Calculated properties

| Crystal | Symmetry | Method | Shear elastic modulus [GPa] | Young modulus [GPa] |
|---|---|---|---|---|
| LaHf₂Ir₂ | I4/mmm, #139 | r²SCAN | 32 | 89 |
| Pt3Cd2Ge | R-3m | r²SCAN | 51 | 140 |
| BaPtAu | P-6m2, #187 | r²SCAN | 20 | 55 |
| Pd₇SnSb₂ | I4/mmm, #139 | r²SCAN | 44 | 120 |
| SrCaGe | Pnma, #62 | r²SCAN+rVV10 | 25 | 62 |
| marcasite LiO₂ | - | r²SCAN | 38 | 93 |
| La₂Ti₃O₉ | Pmmm, #47 | r²SCAN | 95 | 245 |
| Lu₃Si₄ | Cmcm, #63 | r²SCAN+rVV10 | 67 | 161 |